## 3C-SiC (F-43m) with Mn on 3.12% of the Si sites (1.5×10²¹ cm⁻³), periodic array of neutral dopants, at the undoped r2SCAN lattice, no spin-orbit coupling
HSE06 on r2SCAN geometries results
remark: not checked against measurements
host-core-aligned shift of the valence band maximum (VBM) with doping: -0.149 eV
unfolded spectral weight of the valence band maximum: 81 %
VBM weight on Mn: 2.5 %
VB edge exchange splitting (minority spin minus majority spin): 0.077 eV

## InGaZnO4 (R3m) with La on 11.1% of the Zn sites (1.4×10²¹ cm⁻³), crystal with Ga and Zn in separate layers, periodic array of neutral dopants, at the undoped r2SCAN lattice, no spin-orbit coupling
TASK on r2SCAN geometries results
remark: not checked against measurements
host-core-aligned shift of the valence band maximum (VBM) with doping: -0.194 eV
unfolded spectral weight of the valence band maximum: 79 %
VBM weight on La: 0.4 %
doping-induced conduction band edge shift (aligned at the host cores): -0.009 eV
spectral weight PKm(k) of the conduction band edge state: 94 %
percentage contribution of lanthanum to the conduction band minimum (CBM): 0.9 %

## cubic SrTiO3 (Pm-3m) with Sn on 12.5% of the Ti sites (2.1×10²¹ cm⁻³), periodic array of neutral dopants, at the undoped r2SCAN lattice, no spin-orbit coupling
TASK on r2SCAN geometries results
remark: not checked against measurements; forms that distort the whole host were lower
host-core-aligned shift of the valence band maximum (VBM) with doping: -0.049 eV
unfolded spectral weight of the valence band maximum: 100 %
VBM weight on Sn: 0.0 %
doping-induced conduction band edge shift (aligned at the host cores): 0.063 eV
spectral weight PKm(k) of the conduction band edge state: 59 %
percentage contribution of tin to the conduction band minimum (CBM): 0.0 %

## F-43m AlAs with [Se_As] = 1.4×10²¹ cm⁻³ (6.25% of As sites), periodic dopants in the neutral charge state, lattice vectors of the r2SCAN-relaxed undoped host, spin-orbit effects omitted
DFT-r2SCAN results
remark: not checked against measurements
host-core-aligned shift of the valence band maximum (VBM) with doping: -0.111 eV
unfolded spectral weight of the valence band maximum: 96 %
VBM weight on Se: 2.4 %
doping-induced conduction band edge shift (aligned at the host cores): -0.064 eV
spectral weight PKm(k) of the conduction band edge state: 99 %
percentage contribution of selenium to the conduction band minimum (CBM): 4.1 %